Simulation summary

Within PBEsol ΔSCF on r2SCAN geometries, the Sr_Zr–Cl_O center in monoclinic ZrO2 (charge +3, on the O site with 3 Zr at 2.05 to 2.16 Å, atom: Sr with 7 O at 2.24 to 2.82 Å and 1 Cl at 3.09 Å, part of the defect) (remark: such values missed their lab check, which had only other elements) is found to have a Sr 3d BE shift referenced to the strontium-on-zirconium defect with charge -2 of 2.26 eV.